Calculated properties

With PBEsol+D3, we obtain for orthorhombic SrCa2Ga4 (Immm) (+3.6% biaxial strain in the (001) plane) a density of states N(E) averaged over approximately EF ± 0.2 eV of 0.595 states/eV per atom, a strain energy of 14.01 meV per atom and a mean in-plane stress σ∥ (positive = tensile) of 2.423 GPa.

Calculations on orthorhombic Au6LiAg (Cmmm) with r2SCAN meta-GGA yield a density of states N(E) averaged over approximately EF ± 0.2 eV of 0.276 states/eV per atom.

With r2SCAN meta-GGA, we obtain for hexagonal SrAlSn (P-6m2) a lowest Γ-point phonon frequency excluding acoustic modes (imaginary reported as negative) of -28.91 cm^-1.

Calculations on GaSbSeTe2 (C2/m) with r²SCAN+D3(BJ) yield a V/N of 31 Å³/atom.

Calculations on orthorhombic Au2NaAg5 (Cmmm) with BEEF-vdW yield a formation enthalpy of -0.1 eV/atom.

Calculations on tetragonal AgHg2AlTe4 (I-42m) (at 6 GPa) with r²SCAN0 yield a V/N of 29 Å³/atom.

Calculations on rhombohedral HfSiC2 (R3m) with SCAN+rVV10 (remark: doubtful) yield a direction-averaged hole mass mh (harmonic mean) of 1.069 m₀.

Calculations on HfAg2 (P6/mmm) with PET-MAD-S 1.6 (machine-learned potential) yield a B0 of 124 GPa.

With r²SCAN+D3(BJ), we obtain for triclinic Sn3SiS4Te4 (P1) a V/N of 32 Å³/atom.

With RPA@r²SCAN, we obtain for Pd5Si (R32) a formation enthalpy of -0.3 eV/atom.

With AM05, we obtain for Pt6AuAs (Fm-3m) a density of states N(E) averaged over approximately EF ± 0.2 eV of 0.983 states/eV per atom.

Calculations on rhombohedral strontium iodide (R-3m) with HSE06+BSE yield a BSE refractive index at 589 nm of 2.072. Experimentally, SrI2 (Pbca) has a refractive index of 2.05 (at 435 nm, Eu-doped).

With HSE06 hybrid DFT, we obtain for hexagonal InGaO3 (P63/mmc) (-2.25% uniaxial strain along [11-20], other dimensions held) a calculated electronic band gap of 3.5 eV. Measurements on unstrained InGaO3 (β-Ga2O3 type, C2/m) find a band gap of 3.3 eV (approximate).

With r2SCAN meta-GGA, we obtain for monoclinic HfW2ZrSi4 (Pm) an average nearest-neighbor distance at the 7-coordinate Zr site of 2.769 Å.

With DFT (PBEsol), we obtain for cubic ordered Ta0.5Nb0.5Al2 (F-43m) (on the lattice of ZrNbAl4) an electrical resistivity at 300 K of 43 μΩ·cm.

Calculations on cubic LiHfPtTl (F-43m) with r2SCAN meta-GGA yield a V/N of 17 Å³/atom.

Calculations on tetragonal ScZr3 (P4/mmm) with DFT (PBEsol) yield a lowest Γ-point phonon frequency excluding acoustic modes (imaginary reported as negative) of 81.78 cm^-1.

Calculations on rhombohedral In2Al5As6Sb (R3m) with DFT (PBEsol) yield a formation enthalpy of -0.3 eV/atom.

With DFT (PBEsol), we obtain for cubic aluminum niobate (F-43m) (remark: without LO-TO splitting) a top zone-centre optical mode of 1024 cm^-1.

With DFT-LDA, we obtain for rhombohedral La2CoSn (R3m) a density of states N(E) averaged over approximately EF ± 0.2 eV of 0.882 states/eV per atom and a mean Fermi speed of 2.533 10⁵ m/s.

Calculations on SrAl2SnO6 (R3) with DFT (PBEsol) yield an elastic stiffness constant C44 of 76.34 GPa, a highest phonon frequency at q = 0 for the cell used in the calculation of 731.6 cm^-1, a polycrystalline Poisson's ratio ν (Hill average) of 0.257, a polycrystalline longitudinal sound velocity of 7.206 km/s, a speed of sound (shear waves, polycrystal) of 4.121 km/s and a Debye temperature from elastic wave velocities of 619.5 K.

With r2SCAN meta-GGA, we obtain for monoclinic Ba2CaNbO6 (C2/m) (-1.5% uniaxial strain along [100]) a V/N of 15 Å³/atom.

With r²SCAN+D3(BJ), we obtain for rhombohedral AlSiS (R-3m) (at 1 GPa) a V/N of 21 Å³/atom.

With DFT (PBEsol), we obtain for cubic PdAlSn (F-43m) a formation enthalpy of -0.5 eV/atom.